DFT results

| Compound | Case | Method | Average bond distance between B and the amine N of the ligand [Å] | Average B–OH bond length [Å] | Count of donated hydrogen bonds to outer-sphere water | Total number of HBs accepted from the outer solvating waters |
|---|---|---|---|---|---|---|
| aqueous-phase [B(C2H4NO2)(OH)3]− | tetrahedral, singlet, ligand bound by 1 amine N; ligand, in any protonation state: glycinate | B3LYP-D4/C-PCM with 12 explicit outer waters | 1.636 | 1.458 | 4 | 7 |